| Formula | Case | Method | Remark | Quadrupole coupling C_Q of ¹⁷O [MHz] | Field-gradient asymmetry η |
|---|---|---|---|---|---|
| amorphous In-Ga-Zn-O (In:Ga:Zn = 1:3:2) | O atom (bonded to 1 Ga and 2 Zn; 3.14 Å from the defect) at interstitial H (charge -1; as H on metal; nearest metals Zn at 1.8 Å, In at 2.0 Å, Zn at 2.0 Å, Ga at 3.1 Å and Zn at 3.6 Å) | r²SCAN | such values missed their lab check; a learned potential made the glass; usually not the lowest form at this charge; includes a lasting rearrangement of the glass | 5.12 | 0.53 |